Computed values

## 6-layer WS2 film with layer sequence AbA BcB AbA BcB CaC AbA (anion sites in capitals, lettered from the bottom), site order: bottom to top, uppercase = anion
r2SCAN+rVV10 results
remark: not checked against measurements
electrostatic potential offset of layer 2 relative to layer 1 (averaged over each layer's atoms, layers labelled from the bottom): -45.8 mV
number of electrons transferred per unit area from layer 1 to layer 2 above it: 1.65 ×10¹² cm⁻²
electrostatic potential offset of layer 3 relative to layer 2 (averaged over each layer's atoms, layers labelled from the bottom): 54.7 mV
number of electrons transferred per unit area from layer 2 to layer 3 above it: -1.74 ×10¹² cm⁻²
electrostatic potential offset of layer 4 relative to layer 3 (averaged over each layer's atoms, layers labelled from the bottom): -55.0 mV
number of electrons transferred per unit area from layer 3 to layer 4 above it: 1.73 ×10¹² cm⁻²